First-principles data

G0W0@r2SCAN run on rhombohedral sodium indate (NaInO₂) (R3̄m, #166) finished: calculated G0W0 band gap = 4.30 eV [experiment: band gap = 3.9 eV (powder)]